Calculated properties

crystal, case, functional, remark, result
"thermal ALD of MoSi2 on Mo/Si-terminated tetragonal MoSi2(110) from MoF6, then SiHCl3, then H2", "doses: 10 Pa for 2 s then 100 Pa for 10 s then 100 Pa for 10 s, with 5 s purges", a mean-field microkinetic model on RPBE//rev-vdW-DF2 (worse than guessing on published processes), "this model missed its lab check; some by-products' volatility is assumed; saturation is unsure, as dense layers rebuild the surface; the window has gaps; a dose's limit may be the assumed depth at some temperatures", lowest temperature of the ALD window (scanned from 50 to 400 °C) 100 °C
"thermal ALD of Ru on Ru(10-11) from Ru(EtCp)(dmpd), then O2, then H2", "doses: 10 Pa for 2 s then 100 Pa for 10 s then 100 Pa for 10 s, with 5 s purges, dmpd: 2,4-dimethylpentadienyl", a mean-field microkinetic model on rev-vdW-DF2 (worse than guessing on published processes), "this model missed its lab check; the model has no sink for the precursor's carbon, so any that stays limits growth; saturation is unsure, as dense layers rebuild the surface; the precursor may go on decomposing, so the real window may end far lower; the film may be impure", lowest temperature of the ALD window (scanned from 50 to 400 °C) 175 °C
"thermal-mode ALD Ir on Ir(100) (precursor: Ir(2,4-pentanedionate)(CO)2, co-reactant: H2O)", "doses: 10 Pa for 2 s then 100 Pa for 10 s, with 5 s purges, acac: acetylacetonate", a mean-field microkinetic model on RPBE//rev-vdW-DF2 (worse than guessing on published processes), "this model missed its lab check; the model has no sink for the precursor's carbon, so any that stays limits growth", lowest temperature of the ALD window (scanned from 50 to 400 °C) 200 °C
"thermal ALD of Pt on Pt(111) from Pt(CH3)3Cp, then O2, then NH3", "doses: 10 Pa for 2 s then 100 Pa for 10 s then 100 Pa for 10 s, with 5 s purges", a mean-field microkinetic model on rev-vdW-DF2 (worse than guessing on published processes), "this model missed its lab check; the precursor already loosens a ligand as it lands; the model has no sink for the precursor's carbon, so any that stays limits growth; the precursor may go on decomposing, so the real window may end far lower; the film may be impure", lowest temperature of the ALD window (scanned from 50 to 400 °C) 225 °C
"thermal ALD of W on W(110) from WF6, then HI, then H2", "doses: 10 Pa for 2 s then 100 Pa for 10 s then 100 Pa for 10 s, with 5 s purges", a mean-field microkinetic model on r2SCAN+rVV10//rev-vdW-DF2 (worse than guessing on published processes), this model missed its lab check, lowest temperature of the ALD window (scanned from 50 to 400 °C) 275 °C; highest temperature of the ALD window (scanned from 50 to 400 °C) 400 °C
thermal Co ALD on Co(0001) with Co(iPr-amd)2 as the precursor and O3 as the co-reactant, "doses: 10 Pa for 2 s then 100 Pa for 10 s, with 5 s purges, iPr-amd: N,N'-diisopropylacetamidinate", a mean-field microkinetic model on rev-vdW-DF2 (worse than guessing on published processes), "this model missed its lab check; the growth of metal is probably false, as such processes give oxides; may miss an oxide, with no Hubbard U; the precursor already loosens a ligand as it lands; the model has no sink for the precursor's carbon, so any that stays limits growth; saturation is unsure, as dense layers rebuild the surface; rests on which adsorbates are assumed to crowd each other; the precursor may go on decomposing, so the real window may end far lower; the film may be impure", lowest temperature of the ALD window (scanned from 50 to 400 °C) 350 °C
thermal ALD of TiSi onto the Si-terminated TiSi(210) substrate (b < c < a axis convention) with a Ti(C6H6)2 → Si2Cl6 → H2 cycle, "doses: 10 Pa for 2 s then 100 Pa for 10 s then 100 Pa for 10 s, with 5 s purges", a mean-field microkinetic model on optB88-vdW//rev-vdW-DF2 (worse than guessing on published processes), "this model missed its lab check; the model has no sink for the precursor's carbon, so any that stays limits growth; some by-products' volatility is assumed; near this end, the deposit may be partly another silicide or the metal", lowest temperature of the ALD window (scanned from 50 to 400 °C) 400 °C
"thermal ALD of Ni on Ni(111) from Ni(Me-amd)2, then H2O", "doses: 10 Pa for 2 s then 100 Pa for 10 s, with 5 s purges, Me-amd: N,N'-dimethylacetamidinate", a mean-field microkinetic model on rev-vdW-DF2 (worse than guessing on published processes), "this model missed its lab check; may miss an oxide, with no Hubbard U; the model has no sink for the precursor's carbon, so any that stays limits growth; rests on which adsorbates are assumed to crowd each other; the precursor may go on decomposing, so the real window may end far lower; the film may be impure", lowest temperature of the ALD window (scanned from 50 to 400 °C) 350 °C
"thermal ALD of Rh on Rh(211) from RhCp(CO)2, then O2, then H2", "doses: 10 Pa for 2 s then 100 Pa for 10 s then 100 Pa for 10 s, with 5 s purges", a mean-field microkinetic model on r2SCAN+rVV10//rev-vdW-DF2 (worse than guessing on published processes), "this model missed its lab check; every site acts as a step edge in the model; the precursor already loosens a ligand as it lands; the model has no sink for the precursor's carbon, so any that stays limits growth; saturation is unsure, as dense layers rebuild the surface; the slab's lower magnetic state isn't used", lowest temperature of the ALD window (scanned from 50 to 400 °C) 150 °C
"thermal ALD, Cu(hfac)2 → HCOOH, Cu on Cu(111)", "doses: 10 Pa for 2 s then 100 Pa for 10 s, with 5 s purges, hfac: hexafluoroacetylacetonate", a mean-field microkinetic model on r2SCAN+rVV10//rev-vdW-DF2 (worse than guessing on published processes), "this model missed its lab check; the precursor already loosens a ligand as it lands; the model has no sink for the precursor's carbon, so any that stays limits growth; the window has gaps", lowest temperature of the ALD window (scanned from 50 to 400 °C) 50 °C